Within r2SCAN+rVV10, Bi7Sb3 (R3m) is found to have a states at the Fermi level per eV per atom of its element (Bi 6s) of 0.011, a states at the Fermi level per eV per atom of its element (Bi 6p) of 0.080, a states at the Fermi level per eV per atom of its element (Sb 5s) of 0.015 and a states at the Fermi level per eV per atom of its element (Sb 5p) of 0.057.
Al2In2Sr3 (No. 71) was studied in r²SCAN, where its quadrupole coupling size (Al) equals 5.86 MHz and its highest NQR line (Al) equals 1.74 MHz.
CaCrF4 (I4/mcm) was studied in r2SCAN+U, where its bulk modulus equals 85 GPa.
Within r²SCAN, CCoLa2Zn (No. 123) is found to have a mean Bader charge (La) of 1.37 e, a mean Bader charge (Co) of -0.17 e, a mean Bader charge (Zn) of -1.05 e and a mean Bader charge (C) of -1.53 e.
As4La2Ni3Pt (No. 115) was studied in r²SCAN, where its interband ε2 (0.5 eV) equals 50, its interband ε2 (0.75 eV) equals 51, its interband ε2 (1 eV) equals 28, its interband ε2 (1.25 eV) equals 18, its interband ε2 (1.5 eV) equals 19 and its interband ε2 (2 eV) equals 15.
Within HSE06, Al2NaO12P3Rb2 (No. 14) is found to have a calculated band gap of 6.65 eV.
Within r²SCAN, N4SiSnZn2 (No. 82) is found to have a field gradient Vzz (Sn) of -4.25 ×10²¹ V/m², a field gradient's asymmetry (Sn) of 0.00, a field gradient Vzz (Si) of -0.057 ×10²¹ V/m², a field gradient's asymmetry (Si) of 0.00, a field gradient Vzz (N) of 2.49 ×10²¹ V/m² and a field gradient's asymmetry (N) of 0.66.
Within r²SCAN, KMgP (No. 129) is found to have an electrons per atom (filled shells, K 3p) of 6.0, a band centre from the valence band top (filled shells, K 3p) of -14.35 eV, an electrons per atom (filled shells, P 3p) of 5.0 and a band centre from the valence band top (filled shells, P 3p) of -1.32 eV.